compound & symmetry & system & theory & remark & result \\
\hline
orthorhombic Hf1 N2 W1 & Pmm2 & - & GGA-PBEsol & - & density of states within about 0.4 eV of the Fermi level 0.075 states/eV per atom \\
monoclinic Al2 In1 N4 Sc1 & Pm & - & GGA-PBE & - & bulk modulus 155 GPa \\
orthorhombic Hf1 O8 Si2 Sn1 & Cmm2 & - & GGA-PBE & - & lattice constant a 6.383 Å; lattice constant b 6.434 Å; lattice constant c 5.989 Å; density 6.499 g/cm³; mean distance to the nearest neighbour 1.847 Å; mean distance from Sn to its 6 nearest neighbours 2.072 Å \\
monoclinic Si4 Ti1 Zr1 & C2/m & - & SevenNet-0 (machine-learned potential) & - & formation energy -0.61 eV/atom \\
S1 Se1 Zr1 & - & phosphorus substituting for sulfur in a sheet, sublattice concentration 1/12 & GGA-PBEsol & doubtful & work function 6.02 eV \\
tetragonal magnesium tantalate(001) surface & P4$_{2}$/mnm & t$_{film}$ = 18.5 Å & GGA-PBE & - & mean distance to the nearest neighbour 1.951 Å; distance between the film's outermost nuclei 17.86 Å; shortest distance between two atoms 1.862 Å \\
trigonal Ge1 Si1 Sn2 & P3m1 & - & DFT-LDA & - & density of states within about 0.4 eV of the Fermi level 0.120 states/eV per atom \\
trigonal Pd2 S1 Se1 Te2 & P3m1 & neutral selenium on the palladium site (next to 6 Te), 36-atom simulation cell, with respect to the elemental phases & PET-MAD-S 1.6 (machine-learned potential) & doubtful: it includes the strain energy of another functional's geometry & formation energy 1.58 eV \\
trigonal Al1 Ga1 In1 N3 & P3m1 & neutral gallium on the aluminum site (site 2 of 2), 36-atom simulation cell, with respect to the elemental phases & SevenNet-l3i5 (machine-learned potential) & - & formation energy 1.65 eV \\
In2GaAlO6 & R-3 & - & GGA-PBEsol & - & formation energy -2.03 eV/atom \\
monoclinic Se1 Te1 W1 & Pm & free-standing 2D crystal, 2-layer-thick film & PBE+D3(BJ) & - & electron affinity 3.65 eV \\
TiP-type zirconium monoarsenide & - & neutral arsenic vacancy (site 1 of 2), calculated in a cell of 32 atoms & GGA-PBE & - & density of states within about 0.4 eV of the Fermi level 0.480 states/eV per atom \\